[a collision-limit estimate on r²SCAN-D4//PBE0-D3(BJ)] gas-phase reaction Co(CO)2(NO)(NCMe) → Co(CO)(NO)(NCMe) + CO, NCMe: acetonitrile (remark: not checked against measurements; the functionals disagree widely; the program warned about an electronic state): log10 of an upper bound on the high-pressure rate constant in s⁻¹ (200 °C) = 0.4, log10 of an upper bound on the high-pressure rate constant in s⁻¹ (300 °C) = 3.6, log10 of an upper bound on the high-pressure rate constant in s⁻¹ (400 °C) = 5.8
[a collision-limit estimate on r²SCAN-D4//PBE0-D3(BJ)] gas-phase reaction InCl2(OSiH3) → InCl(OSiH3) + Cl (remark: not checked against measurements): log10 of an upper bound on the high-pressure rate constant in s⁻¹ (200 °C) = -22.0, log10 of an upper bound on the high-pressure rate constant in s⁻¹ (300 °C) = -15.2, log10 of an upper bound on the high-pressure rate constant in s⁻¹ (400 °C) = -10.4
[a collision-limit estimate on r²SCAN-D4//PBE0-D3(BJ)] gas-phase reaction ReF2 → ReF + F (remark: not checked against measurements; a ground state's spin is unsure): log10 of an upper bound on the high-pressure rate constant in s⁻¹ (200 °C) = -47.0, log10 of an upper bound on the high-pressure rate constant in s⁻¹ (300 °C) = -35.9, log10 of an upper bound on the high-pressure rate constant in s⁻¹ (400 °C) = -28.1
[a collision-limit estimate on ωB97M(2)//PBE0-D3(BJ)] gas-phase reaction TiEt4 → TiEt3 + Et (remark: not checked against measurements): log10 of an upper bound on the high-pressure rate constant in s⁻¹ (200 °C) = -8.8, log10 of an upper bound on the high-pressure rate constant in s⁻¹ (300 °C) = -3.9, log10 of an upper bound on the high-pressure rate constant in s⁻¹ (400 °C) = -0.4
[a collision-limit estimate on ωB97M-V//PBE0-D3(BJ)] the gas-phase reaction GaMe2(iPr) → GaMe2 + iPr (remark: not checked against measurements): log10 of an upper bound on the high-pressure rate constant in s⁻¹ (200 °C) = -11.4, log10 of an upper bound on the high-pressure rate constant in s⁻¹ (300 °C) = -6.1, log10 of an upper bound on the high-pressure rate constant in s⁻¹ (400 °C) = -2.4
[a collision-limit estimate on ωB97M-V//PBE0-D3(BJ)] the gas-phase reaction ZrBr → Zr + Br (remark: not checked against measurements; spin-orbit coupling is treated only roughly; a ground state's spin is unsure): log10 of an upper bound on the high-pressure rate constant in s⁻¹ (200 °C) = -27.5, log10 of an upper bound on the high-pressure rate constant in s⁻¹ (300 °C) = -20.2, log10 of an upper bound on the high-pressure rate constant in s⁻¹ (400 °C) = -15.0
[a collision-limit estimate on PBE0-D3(BJ)] gas-phase reaction Al(SH)3 → Al(SH)2 + SH (remark: not checked against measurements): log10 of an upper bound on the high-pressure rate constant in s⁻¹ (200 °C) = -23.7, log10 of an upper bound on the high-pressure rate constant in s⁻¹ (300 °C) = -16.5, log10 of an upper bound on the high-pressure rate constant in s⁻¹ (400 °C) = -11.4
[a collision-limit estimate on ωB97M-V//PBE0-D3(BJ)] gas-phase reaction [BH2F]2 → 2 BH2F (remark: not checked against measurements; at the collision or kT/h limit): log10 of an upper bound on the high-pressure rate constant in s⁻¹ (400 °C) = 13.1
[a collision-limit estimate on CCSD(T)//PBE0-D3(BJ)] gas-phase reaction PCl2(NEtMe) → PCl2 + NEtMe (remark: not checked against measurements): log10 of an upper bound on the high-pressure rate constant in s⁻¹ (200 °C) = -13.8, log10 of an upper bound on the high-pressure rate constant in s⁻¹ (300 °C) = -7.9, log10 of an upper bound on the high-pressure rate constant in s⁻¹ (400 °C) = -3.8
[a collision-limit estimate on ωB97M(2)//PBE0-D3(BJ)] gas-phase reaction [Ti(NHMe)4]2 → 2 Ti(NHMe)4 (remark: not checked against measurements): log10 of an upper bound on the high-pressure rate constant in s⁻¹ (200 °C) = 8.9, log10 of an upper bound on the high-pressure rate constant in s⁻¹ (300 °C) = 11.3, log10 of an upper bound on the high-pressure rate constant in s⁻¹ (400 °C) = 12.9
[a collision-limit estimate on ωB97M(2)//PBE0-D3(BJ)] the gas-phase reaction ZnMe(SiCl3) → ZnMe + SiCl3 (remark: not checked against measurements): log10 of an upper bound on the high-pressure rate constant in s⁻¹ (200 °C) = -15.3, log10 of an upper bound on the high-pressure rate constant in s⁻¹ (300 °C) = -9.4, log10 of an upper bound on the high-pressure rate constant in s⁻¹ (400 °C) = -5.2
[a collision-limit estimate on ωB97M-V//PBE0-D3(BJ)] the gas-phase reaction AuCl(CNMe) → AuCl + CNMe, CNMe: methyl isocyanide (remark: not checked against measurements): log10 of an upper bound on the high-pressure rate constant in s⁻¹ (200 °C) = -9.2, log10 of an upper bound on the high-pressure rate constant in s⁻¹ (300 °C) = -4.5, log10 of an upper bound on the high-pressure rate constant in s⁻¹ (400 °C) = -1.1
[a collision-limit estimate on PBE0-D3(BJ)] the gas-phase reaction MgCp(hmds) → MgCp + hmds, hmds: bis(trimethylsilyl)amido (remark: not checked against measurements): log10 of an upper bound on the high-pressure rate constant in s⁻¹ (200 °C) = -22.8, log10 of an upper bound on the high-pressure rate constant in s⁻¹ (300 °C) = -15.4, log10 of an upper bound on the high-pressure rate constant in s⁻¹ (400 °C) = -10.2
[a collision-limit estimate on ωB97M(2)//PBE0-D3(BJ)] gas-phase reaction Ba(NEt2)2 → Ba(NEt2) + NEt2 (remark: not checked against measurements): log10 of an upper bound on the high-pressure rate constant in s⁻¹ (200 °C) = -9.2, log10 of an upper bound on the high-pressure rate constant in s⁻¹ (300 °C) = -4.1, log10 of an upper bound on the high-pressure rate constant in s⁻¹ (400 °C) = -0.6
[a collision-limit estimate on PBE0-D3(BJ)] gas-phase reaction SnCl3(StBu) → SnCl3 + StBu (remark: not checked against measurements): log10 of an upper bound on the high-pressure rate constant in s⁻¹ (200 °C) = -10.3, log10 of an upper bound on the high-pressure rate constant in s⁻¹ (300 °C) = -5.1, log10 of an upper bound on the high-pressure rate constant in s⁻¹ (400 °C) = -1.4
[a collision-limit estimate on ωB97M-V//PBE0-D3(BJ)] the gas-phase reaction As(vinyl)3 → As(vinyl)2 + vinyl (remark: not checked against measurements): log10 of an upper bound on the high-pressure rate constant in s⁻¹ (200 °C) = -12.0, log10 of an upper bound on the high-pressure rate constant in s⁻¹ (300 °C) = -6.6, log10 of an upper bound on the high-pressure rate constant in s⁻¹ (400 °C) = -2.8
[a collision-limit estimate on r²SCAN-D4//PBE0-D3(BJ)] the gas-phase reaction W(C2Me2)(CO)5 → W(C2Me2)(CO)4 + CO, C2Me2: 2-butyne (remark: not checked against measurements): log10 of an upper bound on the high-pressure rate constant in s⁻¹ (200 °C) = 6.9, log10 of an upper bound on the high-pressure rate constant in s⁻¹ (300 °C) = 8.7, log10 of an upper bound on the high-pressure rate constant in s⁻¹ (400 °C) = 9.9
[a collision-limit estimate on PBE0-D3(BJ)] gas-phase reaction [GaCl2(NEt2)]2 → 2 GaCl2(NEt2) (remark: not checked against measurements): log10 of an upper bound on the high-pressure rate constant in s⁻¹ (200 °C) = -4.4, log10 of an upper bound on the high-pressure rate constant in s⁻¹ (300 °C) = 0.0, log10 of an upper bound on the high-pressure rate constant in s⁻¹ (400 °C) = 3.0
[a collision-limit estimate on ωB97M(2)//PBE0-D3(BJ)] gas-phase reaction CoCl2(OH2) → CoCl2 + H2O (remark: not checked against measurements): log10 of an upper bound on the high-pressure rate constant in s⁻¹ (200 °C) = 8.7, log10 of an upper bound on the high-pressure rate constant in s⁻¹ (300 °C) = 9.9, log10 of an upper bound on the high-pressure rate constant in s⁻¹ (400 °C) = 10.7
[a collision-limit estimate on ωB97M(2)//PBE0-D3(BJ)] gas-phase reaction YCl → Y + Cl (remark: not checked against measurements): log10 of an upper bound on the high-pressure rate constant in s⁻¹ (200 °C) = -41.4, log10 of an upper bound on the high-pressure rate constant in s⁻¹ (300 °C) = -31.5, log10 of an upper bound on the high-pressure rate constant in s⁻¹ (400 °C) = -24.6
[a collision-limit estimate on ωB97M(2)//PBE0-D3(BJ)] gas-phase reaction In(OAc) → In + OAc (remark: not checked against measurements; spin-orbit coupling is treated only roughly): log10 of an upper bound on the high-pressure rate constant in s⁻¹ (200 °C) = -31.0, log10 of an upper bound on the high-pressure rate constant in s⁻¹ (300 °C) = -22.8, log10 of an upper bound on the high-pressure rate constant in s⁻¹ (400 °C) = -17.0
[a collision-limit estimate on ωB97M(2)//PBE0-D3(BJ)] gas-phase reaction [GaBr3]2 → 2 GaBr3 (remark: not checked against measurements): log10 of an upper bound on the high-pressure rate constant in s⁻¹ (200 °C) = 9.3, log10 of an upper bound on the high-pressure rate constant in s⁻¹ (300 °C) = 11.0, log10 of an upper bound on the high-pressure rate constant in s⁻¹ (400 °C) = 12.1
[a collision-limit estimate on r²SCAN-D4//PBE0-D3(BJ)] gas-phase reaction MgCp(OMe) → MgCp + OMe (remark: not checked against measurements): log10 of an upper bound on the high-pressure rate constant in s⁻¹ (200 °C) = -22.4, log10 of an upper bound on the high-pressure rate constant in s⁻¹ (300 °C) = -15.3, log10 of an upper bound on the high-pressure rate constant in s⁻¹ (400 °C) = -10.2
[a collision-limit estimate on PBE0-D3(BJ)] gas-phase reaction CI2 → CI + I (remark: not checked against measurements): log10 of an upper bound on the high-pressure rate constant in s⁻¹ (200 °C) = -6.6, log10 of an upper bound on the high-pressure rate constant in s⁻¹ (300 °C) = -2.7, log10 of an upper bound on the high-pressure rate constant in s⁻¹ (400 °C) = 0.0
[a collision-limit estimate on ωB97M-V//PBE0-D3(BJ)] the gas-phase reaction GeMe3(acac) → GeMe2(acac) + Me, acac: acetylacetonato (remark: not checked against measurements): log10 of an upper bound on the high-pressure rate constant in s⁻¹ (200 °C) = -9.8, log10 of an upper bound on the high-pressure rate constant in s⁻¹ (300 °C) = -5.0, log10 of an upper bound on the high-pressure rate constant in s⁻¹ (400 °C) = -1.6
[a collision-limit estimate on ωB97M-V//PBE0-D3(BJ)] gas-phase reaction Ti(NMe2)3(OtBu) → Ti(NMe2)2(OtBu) + NMe2 (remark: not checked against measurements; unsure, as CCSD(T) disagrees): log10 of an upper bound on the high-pressure rate constant in s⁻¹ (200 °C) = -13.7, log10 of an upper bound on the high-pressure rate constant in s⁻¹ (300 °C) = -7.8, log10 of an upper bound on the high-pressure rate constant in s⁻¹ (400 °C) = -3.7
[a collision-limit estimate on CCSD(T)//PBE0-D3(BJ)] the gas-phase reaction Sc(vinyl)Cl2 → ScCl2 + vinyl (remark: not checked against measurements): log10 of an upper bound on the high-pressure rate constant in s⁻¹ (200 °C) = -20.2, log10 of an upper bound on the high-pressure rate constant in s⁻¹ (300 °C) = -13.5, log10 of an upper bound on the high-pressure rate constant in s⁻¹ (400 °C) = -8.7
[a collision-limit estimate on ωB97M-V//PBE0-D3(BJ)] the gas-phase reaction Zr(SiMe3)(OMe)3 → Zr(OMe)3 + SiMe3 (remark: not checked against measurements): log10 of an upper bound on the high-pressure rate constant in s⁻¹ (200 °C) = -8.4, log10 of an upper bound on the high-pressure rate constant in s⁻¹ (300 °C) = -3.6, log10 of an upper bound on the high-pressure rate constant in s⁻¹ (400 °C) = -0.2
[a collision-limit estimate on ωB97M(2)//PBE0-D3(BJ)] the gas-phase reaction BMe(OH)2 → B(OH)2 + Me (remark: not checked against measurements): log10 of an upper bound on the high-pressure rate constant in s⁻¹ (200 °C) = -31.1, log10 of an upper bound on the high-pressure rate constant in s⁻¹ (300 °C) = -22.5, log10 of an upper bound on the high-pressure rate constant in s⁻¹ (400 °C) = -16.5
[a collision-limit estimate on r²SCAN-D4//PBE0-D3(BJ)] gas-phase reaction Pt(tfac)2 → Pt(tfac) + tfac, tfac: trifluoroacetylacetonato (remark: not checked against measurements): log10 of an upper bound on the high-pressure rate constant in s⁻¹ (200 °C) = -30.9, log10 of an upper bound on the high-pressure rate constant in s⁻¹ (300 °C) = -21.6, log10 of an upper bound on the high-pressure rate constant in s⁻¹ (400 °C) = -15.0
[a collision-limit estimate on ωB97M-V//PBE0-D3(BJ)] gas-phase reaction In(triaz) → In + triaz, triaz: 1,3-diisopropyltriazenido (remark: not checked against measurements; unsure, as CCSD(T) disagrees; spin-orbit coupling is treated only roughly): log10 of an upper bound on the high-pressure rate constant in s⁻¹ (200 °C) = -16.6, log10 of an upper bound on the high-pressure rate constant in s⁻¹ (300 °C) = -10.8, log10 of an upper bound on the high-pressure rate constant in s⁻¹ (400 °C) = -6.7
[a collision-limit estimate on ωB97M-V//PBE0-D3(BJ)] the gas-phase reaction BiCl2(NiPr2) → BiCl2 + NiPr2 (remark: not checked against measurements): log10 of an upper bound on the high-pressure rate constant in s⁻¹ (200 °C) = 0.0, log10 of an upper bound on the high-pressure rate constant in s⁻¹ (300 °C) = 3.4, log10 of an upper bound on the high-pressure rate constant in s⁻¹ (400 °C) = 5.9